Crystal	Space group	Case	Theory	Weighted surface energy of the Wulff shape (slabs relaxed by MLIP only) [J/m2]	Surface area contribution of the main facet family to the equilibrium morphology (slabs optimised with an ML potential alone) [%]	Wulff shape flatness (slabs relaxed with an MLIP only)	Wulff shape elongation (slabs relaxed with an MLIP only)	Sphericity of the equilibrium crystal shape (MLIP-only slab relaxation)	{100} area fraction of the Wulff shape (slabs relaxed by MLIP only) [%]
U3Ni3Bi4	I-43d	face: (1 0 0)	PET-OMat, on slabs that it relaxed and DFT didn't	0.92	63	1	1	0.98	0.00